Calculated properties

formula; space group; system; method; remark; ω_max(Γ) [cm-1]
GaAlBaPo₄; I222, no. 23; -; r²SCAN; without LO-TO splitting; 289
NbTi₂Si₂; P4/mbm, no. 127; +3% axial strain along [110] at fixed cross-section; PET-OMat-S (machine-learned potential); without LO-TO splitting; 441
Ga₄BAs₅; I4̄m2, no. 119; +2% axial strain along [100] at fixed cross-section; GFN1-xTB (tight binding); without LO-TO splitting; 505
Al₂In₄P₃Sb₃; P3m1, no. 156; +1.6% strain applied along the [112̄0] axis; GGA-PBEsol; without LO-TO splitting; 419
ReSTe; F4̄3m, no. 216; -; r²SCAN; without LO-TO splitting; 449
ordered Ga₀.₅Al₀.₅N; P3m1, no. 156; -; GGA-PBEsol; without LO-TO splitting; 700
GeSnS2Te2; P3m1; -; r2SCAN+D3(BJ); without LO-TO splitting; 329
perovskite InBiO₃; Pna2₁, no. 33; -; PET-OMat-S (machine-learned potential); without LO-TO splitting; 549